Computed values

Compound; Space group; Case; Theory; Remark; Surface energy γ [J/m2]; experimental value
AlCu3(001); Pmmn; 13.7 Å film; EAM (force field); -; 1.35; -
fcc Ni(001); -; 5.3 Å film; PBE; -; 2.22; Ni (Fm-3m): mean surface energy = 1.82 J/m²
L12 Pt3V(111); -; 4.5 Å film; r2SCAN; doubtful: it includes the strain energy of another functional's geometry; 1.86; -
Sn2AuIrZr2(11-20); R3m; 6.8 Å film; r2SCAN; doubtful: it includes the strain energy of another functional's geometry; 1.80; -
ordered Cd0.5Hg0.5Se(11-20); P3m1; 8.7 Å film; PBE; doubtful: it includes the strain energy of another functional's geometry; 0.15; -
fluorite-type CoSi2; Fm-3m; (111) surface, 9.3 Å film; PBEsol; doubtful: it includes the strain energy of another functional's geometry; 1.77; -
ordered Mg0.25Zn0.75S0.5Se0.5(11-20); P3m1; 10.0 Å film; PBE; -; 0.31; -
PdPTe(010); Cm; 3.6 Å film; MACE-MPA-0 (machine-learned potential); doubtful; 0.23; -
Ni3Au2; R-3m; (10-11) surface, 9.4 Å film; SevenNet-0 (machine-learned potential); -; 0.99; -
β-RuP4(001); -; 11.7 Å film; LDA; doubtful: it includes the strain energy of another functional's geometry; 1.88; -
thortveitite-type In2Si2O7(110); -; 15.7 Å film; PBE; -; 0.77; -
CoAgO2(11-20); R-3m; 8.5 Å film; PBE; doubtful: it includes the strain energy of another functional's geometry; 1.26; -
wurtzite AlN(11-20); -; 9.4 Å film; PBE; -; 2.21; -
Al2AsSb; R3m; (11-20) surface, 8.5 Å film; PET-OMAD-S (machine-learned potential); -; 0.62; -
Al2Cu(010); Cmmm; 5.8 Å film; PW91; doubtful: it includes the strain energy of another functional's geometry; 1.02; -
SrHfSbBi(11-20); R3m; 6.4 Å film; optB88-vdW; doubtful: it includes the strain energy of another functional's geometry; 0.85; -
rutile SnO2(001); -; 8.0 Å film; SevenNet-0+D3(BJ) (machine-learned potential); -; 2.03; -
ordered W0.25Mo0.75(0001); R-3m; 5.5 Å film; PBE; -; 3.19; -
NbC(110); F-43m; 5.1 Å film; PBE; -; 1.93; NbC (Fm-3m): mean surface energy = 2.35 J/m²
GaBaLiP2(100); I-4m2; 6.0 Å film; PBEsol; -; 1.06; -
ordered Zr0.5Ti0.5Si(100); Pmn21; 3.7 Å film; PBE; doubtful: it includes the strain energy of another functional's geometry; 1.87; -
MnP-type NiGe(010); -; 5.1 Å film; PET-OMat-S (machine-learned potential); -; 1.33; -
NiAgAl2; R-3m; (11-20) surface, 5.6 Å film; EAM (force field); -; 1.23; -
MgSiO3(100); C2/m; 15.5 Å film; rigid-ion Morse (force field); -; 1.23; -
AlGaInN3(010); Cm; 4.9 Å film; PBEsol; -; 1.88; -
AlAg(10-11); R-3m; 10.2 Å film; r2SCAN; doubtful: it includes the strain energy of another functional's geometry; 0.91; -
Ni2Al3(0001); R-3m; 9.9 Å film; AM05; -; 1.32; -
NiAg2Al5; Pmm2; (110) surface, 9.3 Å film; PBEsol; -; 0.79; -
EuGe2(11-20); P6/mmm; 4.4 Å film; PBE; -; 0.68; -
ordered Cd0.5Hg0.5S0.5Se0.5(11-20); P3m1; 8.4 Å film; revPBE; doubtful: it includes the strain energy of another functional's geometry; 0.14; -
PdBeF6(11-20); R-3; 12.0 Å film; PBE; -; 0.37; -
ordered CdS0.6Se0.4(100); I-4m2; 4.2 Å film; PET-OMAD-S (machine-learned potential); -; 0.33; -